- CaPt3 (space group #221): r2SCAN meta-GGA bulk modulus B 161 GPa
- alpha-NaFeO2-type HfN2Sr: r2SCAN meta-GGA net spin moment 0.0 Bohr magnetons per atom
- AlCo2Nb (space group #194): r2SCAN meta-GGA crystal density 7.24 g cm⁻³, signed distance to the hull of all other phases (positive above) 164 meV/atom, atomisation energy per atom 5.15 eV per atom, density of states at the Fermi level 0.11 per eV per atom
- CaMo2O7 (space group #4), (0 1 0) slab: r2SCAN meta-GGA surface energy γ 0.2 J/m²
- NNb2Se2 (space group #166): r2SCAN+rVV10 (remark: the magnetic order is undecided) net spin moment 0.1 Bohr magnetons per atom
- LaO9Ta3 (space group #62): r2SCAN meta-GGA computed VBM–CBM gap 3.3 eV [observed: LaO9Ta3 (perovskite): band gap 3.87 eV]
- O3Sn2 (space group #148): the study of doping limits (r2SCAN+rVV10, against HSE06's band edges) p-type pinning level E_pin − E_VBM 0.38 eV
- AsPt5Y (space group #123): r2SCAN meta-GGA bulk modulus B 192 GPa
- Be3Rh2I12 (space group P622): r2SCAN meta-GGA crystal density 3.16 g cm⁻³, signed distance to the hull of all other phases (positive above) 56 meV/atom, atomisation energy per atom 2.67 eV per atom
- NaCuO2 (space group C2/m): r2SCAN+U+rVV10 crystal density 4.45 g cm⁻³
- BaFeGeMn4P2 (space group #123): r2SCAN meta-GGA G-modulus 29 GPa, E 75 GPa
- OSnSr3 (space group #194): HSE06 hybrid DFT net spin moment 0.0 Bohr magnetons per atom
- InScSe2 (space group #194): HSE06 hybrid DFT computed lowest direct bandgap 1.61 eV, computed SOC-corrected band gap 0.43 eV
- RhOs3Te8 (space group R-3), (10-11) surface: r2SCAN meta-GGA surface energy γ 0.9 J/m²
- CoSSe (space group #198): r2SCAN meta-GGA ΔE_f -0.4 eV per atom
- S5SeW3 (space group #9), (3 1 -4) slab: r2SCAN+rVV10 (remark: may be polar) surface energy γ 1.4 J/m²
- In6NaSb6 (space group #166): r2SCAN+rVV10 bulk modulus B 41 GPa
- MoO12ReSr2TcTl (space group #13): r2SCAN meta-GGA (remark: the magnetic order is undecided) net spin moment 0.1 Bohr magnetons per atom
- BeCo2CuSi4 (space group #166): r2SCAN meta-GGA ΔE_f -0.2 eV per atom
- CrGa3O6 (space group #119): r2SCAN+U computed VBM–CBM gap 2.7 eV
- BaPtIn2 (space group Cmcm), (112) surface: r2SCAN meta-GGA E_vac − E_F 3.2 eV
- Fe13Pt3 (space group Amm2): r2SCAN meta-GGA computed VBM–CBM gap 0.0 eV
- Ir15La16O48Sm (space group #2): r2SCANh ΔE_f -2.4 eV per atom
- Fe3Cd2B (space group P4132), elements: metals: r2SCAN meta-GGA minimum anti-site pair energy 0.01 eV